BH2N(CH3)2(a) → N(CH3)2(a) + BH2(a) on the tungsten (110) surface was studied in rev-vdW-DF2 (remark: the barrier may be too low, as DFT didn't follow the whole path), where its B–N distance in the transition state, breaking bond equals 2.38 Å, its abs(ν_imag) at the TS, rigid slab equals 236 cm-1, its net atomic Bader charges summed over the adsorbate in the transition state equals -0.93 e and its ZPE difference between transition state and initial state equals -0.13 eV.

MoO2Cl2 adsorbed on a full inhibitor layer of isopropanol (bound by iPrOH + OH* → C3H7O* + H2O; 3.6 per nm²) on amorphous Al2O3 with 7.2 OH per 100 Å² of surface (1.11 nm² supercell) was studied in ωB97M-V//r2SCAN+rVV10 (remark: not checked against measurements; one patch of a glass that a learned potential made; the slab has a lower form), where its energy of molecular adsorption, with negative values meaning bound equals -0.66 eV.

Within r2SCAN-D4//ωB97X-D3(BJ), the fragmentation of gaseous WF5(NH2) into WF5 and NH2⁻ upon electron capture (remark: not checked against measurements) is found to have a minimum energy thermochemically required for the reaction at 0 K of 3.01 eV.

An O atom (bonded to 2 In and 1 Ga; 1.66 Å from the defect) at interstitial H (charge -1; as a hydroxyl; nearest metals Zn at 2.4 Å, In at 2.5 Å, In at 2.5 Å, In at 2.6 Å and In at 2.9 Å) in amorphous InGaZnO_x (In/Ga/Zn molar ratio 2/3/1) was studied in r²SCAN (remark: such values missed their lab check; a learned potential made the glass; metals trap two of the electrons, and in HSE06 such forms are almost never as stable as charge +1; includes a lasting rearrangement of the glass), where its NQCC C_Q for ¹⁷O equals 4.36 MHz and its electric-field-gradient (EFG) asymmetry η equals 0.39.

Within r2SCAN+rVV10, La-substituted anatase TiO2 with 2 La on the Ti sublattice and 1 vacancy on the O sublattice per 8 f.u. (most stable of the configurations tested, unstressed) (remark: this method missed its lab check; the rutile cell is probably only metastable; the rutile cell is partly reconstructed; the anatase cell is probably only metastable; the anatase cell is partly reconstructed; these methods wrongly put other TiO2 phases below rutile) is found to have a ΔE vs. rutile of -125.0 meV per formula unit.

gaseous Ru(NH2)3 (name: triamidoruthenium) was studied in ωB97M-V without VV10//ωB97X-D3(BJ) (remark: not checked against measurements), where its static electronic polarizability (α_xx + α_yy + α_zz)/3 equals 10.5 Å^3.

Within r2SCAN+rVV10, a substitutional silicon impurity at the sulfur site (Si_S) in 3R-moly disulfide (Wyckoff 3a site, 3-fold coordinated by Mo, mean neighbour distance 2.40 Å) (remark: this charge state isn't settled) is found to have a QTAIM charge of the Si atom with the defect in the 0 charge state of 0.24 e.

Within ωB97M-V with measured sublimation enthalpies and rev-vdW-DF2's formation energy of the solid, the reaction PtCl2(CO)2(g) + 4 SiH3Cl(g) → PtSi(s) + 3 SiCl2(g) + 2 CO(g) + 6 H2(g) (remark: this method missed its lab check) is found to have a 298 K reaction enthalpy of 1.05 eV.

a wurtzite AlN(0001) capacitor with short-circuited Ir(110) electrodes (8 cation layers thick, fcc Ir strained to match the film, abrupt interfaces, single domain) was studied in RPBE on r2SCAN+rVV10 geometries (remark: the same calculation in r2SCAN+rVV10 missed its lab check; includes any change in the interface's bonding), where its electron barrier with polarization pointing away from the electrode minus that with it pointing toward the electrode equals 0.48 eV.

A Ga atom (with a share of the trapped electrons; neighbours O at 1.86, 1.89 and 1.94 Å; nearest metal Ga at 2.41 Å; 3.6 Å from the defect) at an O vacancy holding one H (charge -1; as H on metal; the missing O was bonded to 4 Ga; nearest metals Ga at 1.9 Å, Ga at 2.1 Å, Ga at 2.2 Å, Ga at 2.3 Å and Ga at 3.2 Å) in Ga2O3 (amorphous) was studied in HSE06 ΔSCF on r2SCAN geometries (remark: not checked against measurements; a learned potential made the glass; metals trap two of the electrons, and in HSE06 such forms are almost never as stable as charge +1; without the cell's charged background, about 0.2 eV higher per unit of positive charge), where its Ga 2p binding energy relative to the average for gallium in the defect-free film equals -0.43 eV.

An O atom (bonded to 4 In; 3.42 Å from the defect) at an O vacancy (charge 0; the missing O was bonded to 3 In; nearest metals In at 1.5 Å, In at 1.9 Å, In at 2.9 Å, In at 3.5 Å and In at 3.7 Å) in amorphous In-Ga-Zn oxide (In:Ga:Zn = 4:1:1) was studied in LAK on r2SCAN geometries (remark: such values missed their lab check; a learned potential made the glass; the structure isn't a minimum in HSE06), where its NQCC C_Q for ¹⁷O equals -1.84 MHz.

the gas-phase dissociative electron attachment e⁻ + WF6(NHMe2) → WF5(NHMe2)⁻ + F was studied in PBE0-D3(BJ)//ωB97X-D3(BJ) (remark: not checked against measurements), where its minimum energy thermochemically required for the reaction at 0 K equals 2.31 eV.

the gas-phase reaction ZrCl2(NH2)2 → ZrCl2(NH2) + NH2 was studied in CCSD(T)//PBE0-D3(BJ) (remark: not checked against measurements), where its reaction enthalpy for bond cleavage at 298 K equals 411.0 kJ mol⁻¹.

Within scalar-relativistic PBE0, the isolated neutral Ge–Re diatomic system (head-on approach along the lowest potential curve found, at the stated c.m. energy) (remark: not checked against measurements; lacks spin-orbit coupling, which matters here) is found to have a distance of closest approach at 1 eV of 1.817 Å, a distance of closest approach at 3 eV of 1.745 Å, a distance of closest approach at 10 eV of 1.598 Å, a distance of closest approach at 30 eV of 1.394 Å and a distance of closest approach at 100 eV of 1.128 Å.

Within PBE0-D3(BJ)//ωB97X-D3(BJ), the gas-phase dissociation InMe(AsH3) → In(AsH3) + CH3 (remark: not checked against measurements) is found to have a 0 K bond dissociation energy of 2.18 eV.

Carbon at an interstitial site (C_i) in β-trisilicon tetranitride (charge +4, Cs symmetry, atom: the defect's C, with 3 N and 2 Si as neighbours) was studied in r²SCAN, where its highest single-atom vibrational wavenumber with all other atoms frozen equals 1212 cm-1, its Einstein wavenumber along the intermediate principal axis (all other atoms fixed) equals 1197 cm-1 and its single-atom vibrational frequency in the softest direction with all other atoms frozen equals 728 cm-1.